Calculated properties

Ba2AsP (Cm), at 600 K; r²SCAN+rVV10; cubic forces at classical thermal displacements percent of harmonic: 30; four phonon percent of heat carrying phonons scattering: 14; tunnelling percent of conductivity: 7
Y2RuO6 (P21/c), at 300 K; r²SCAN; cubic forces at classical thermal displacements percent of harmonic: 16; four phonon percent of heat carrying phonons scattering: 6; tunnelling percent of conductivity: 10
LaHICl (P6₃mc), for T = 600 K; r²SCAN+rVV10; cubic forces at classical thermal displacements percent of harmonic: 29; four phonon percent of heat carrying phonons scattering: 12; tunnelling percent of conductivity: 3
Zn₂SiO₄-V (Imma), for T = 300 K; r²SCAN; cubic forces at classical thermal displacements percent of harmonic: 14; four phonon percent of heat carrying phonons scattering: 10; tunnelling percent of conductivity: 16
TiHfBa₂O₆ (P4mm), for T = 600 K; r²SCAN; cubic forces at classical thermal displacements percent of harmonic: 19; four phonon percent of heat carrying phonons scattering: 13; tunnelling percent of conductivity: 16
RbSnSe2S (P-1), at 300 K; r²SCAN+rVV10; cubic forces at classical thermal displacements percent of harmonic: 20; four phonon percent of heat carrying phonons scattering: 18; tunnelling percent of conductivity: 19
CoMgF₆ (R3̄), for T = 300 K; r²SCAN+U; cubic forces at classical thermal displacements percent of harmonic: 17; four phonon percent of heat carrying phonons scattering: 11; tunnelling percent of conductivity: 4
SrCaLaBiO6 (Pc), at 300 K; r²SCAN; cubic forces at classical thermal displacements percent of harmonic: 16; four phonon percent of heat carrying phonons scattering: 15; tunnelling percent of conductivity: 15